{"formula": "the seventh transition state in the aqueous cleavage of the Si-N bond of Si(NH2)3-NHSi(OH)3 (a cluster model of silicon nitride) by HF with H3O⁺", "case": "3 further explicit waters, etchant at 1 mol/L, its parts already together, associative path; at this point: H transfer", "xc": "B3LYP-D4/C-PCM", "Si-N distance (bond to the leaving group) [Å]": 1.991, "magnitude of the imaginary frequency [cm-1]": 437}